| crystal | space group | case | experiment | method | remark | result |
|---|---|---|---|---|---|---|
| PdAuSb₂ | - | (10-10) film, ≈15 Å thick, Sb → Bi substitution at the outermost Sb sites | - | PBEsol | - | average nearest-neighbor distance 2.731 angstrom; geometric thickness (center to center of the outermost atoms) 13.36 angstrom; distance from a substituted site to the nearest host atom in the film 2.788 angstrom |
| Al2Ga2PAs2Sb | P1 | - | - | HSE06 | - | average electron effective mass 0.18 m0 |
| Zr2Pt9Sn | P4/mmm | neutral Sn-on-Pt antisite (site 2 of 4), 24-atom cell, from the pure elements | - | r2SCAN+SOC | doubtful: it includes the strain energy of another functional's geometry | defect formation energy 2.6 eV |
| Ti3Pd4In2 | P-3m1 | - | - | r2SCAN | - | lattice constant a 4.495 angstrom; c-axis lattice parameter 8.500 angstrom; density 8.920 g/cm^3; average nearest-neighbor distance 2.718 angstrom; minimum nearest-neighbour distance 2.714 angstrom |
| SrLa₄Ag₅ | P4/mmm | - | - | PBEsol | - | N(E) within ~0.2 eV of E_F 0.985 states/eV per atom |
| TaPt₃Se₈ | P-3m1 | neutral platinum vacancy (site 1 of 2), 36-atom cell, chemical potentials of the pure elements | - | optB88-vdW | doubtful: it includes the strain energy of another functional's geometry | defect formation energy 2.9 eV |
| chalcopyrite ZnGeP₂ | - | silicon-for-phosphorus substitution, 1/16 substitution | undoped ZnGeP2 (chalcopyrite, I-42d): band gap = 2.2 eV (298 K) | B1WC | doubtful: the moment doesn't fit the electron count, so bands are partly filled on this k-mesh | calculated maximum gap around the Fermi energy 1.032 eV; calculated energy gap between occupied and unoccupied states 0.000 eV; total spin moment m_s of the cell 0.749 Bohr magnetons; maximum local spin moment 0.127 Bohr magnetons |
| NbSn₃S₈ | P3m1 | iodine-for-sulfur substitution (site 3 of 8), 1/24 substitution | - | PET-MAD-S 1.6 (machine-learned potential) | doubtful: it includes the strain energy of another functional's geometry | substitution energy E_sub 0.4 eV |
| Co₄AsP₃S₄ | Cm | - | - | r2SCAN | - | average volume per atom 14 Å³ per atom |
| AsNbO₄ | P-1 | sheet, 2L | - | r2SCAN+D3(BJ) | - | hole eff. mass (directional harmonic avg.) 2.431 m0 |
| Ba₂La₂SbAs | Cmcm | - | - | r2SCAN+SOC | - | average volume per atom 36 Å³ per atom |
| Sr2Zn3 | Cmce | - | - | sX-LDA | - | N(E) within ~0.2 eV of E_F 0.529 states/eV per atom |
| HfZrBiSb | - | (11-20) film, ≈10 Å thick, Bi → Pb substitution at the outermost Bi sites | - | HSE03 | - | WF 3.9 eV |
| CrTaC2 | P4/mmm | (110) surface, 10.8 Å film | - | PBEsol | doubtful | average nearest-neighbor distance 2.073 angstrom; film thickness (nucleus to nucleus) 8.675 angstrom; minimum nearest-neighbour distance 1.919 angstrom |
| Ag₂SiS₃ | Cc | platinum-for-silver substitution (site 1 of 2), 1/12 substitution | - | TASK | - | total spin moment m_s of the cell 1 Bohr magnetons; maximum local spin moment 0.446 Bohr magnetons |
| Cd₂B₂O₅ | P-1 | zinc-for-boron substitution (site 1 of 2), 1/8 substitution | - | PBEsol | - | total spin moment m_s of the cell 1 Bohr magnetons; maximum local spin moment 0.154 Bohr magnetons |